DFT (PBE) gives L12 Fe3Pt a lattice constant a of 3.744 Å, a density of 11.47 g/cm³ and a mean distance to the nearest neighbour of 2.648 Å. In the lab, Fe3Pt (Pm-3m) shows a = 3.727 Å (Cu3Au type (L1_2)). r2SCAN meta-GGA gives lanthanum iron aluminum oxide (La2FeAlO6) (No. 123) a lattice constant a of 5.442 Å, a lattice constant c of 3.862 Å, a density of 6.629 g/cm³ and a mean distance to the nearest neighbour of 2.057 Å.